Formula	Space group	System	Functional	Result
H4PbNCl3	R3	+1.12% shear strain between [1-100] and [0001]	PBEsol	E_strain 0.074 meV/atom; tangential stress 0.112 GPa
BAlAs2	Pmm2	+1.5% (001) biaxial strain	PBEsol	E_strain 4.123 meV/atom; ⟨σ_∥⟩ (tension positive) 2.426 GPa
monoclinic indium digermanate	-	+1% (001) biaxial strain	PBEsol	E_strain 1.433 meV/atom; ⟨σ_∥⟩ (tension positive) 1.758 GPa
MgCd2ZnSO3	Pm	+1.6% uniaxial strain along [010], other dimensions held	r²SCAN+rVV10	E_strain 1.728 meV/atom; uniaxial stress σ (positive in tension) 2.202 GPa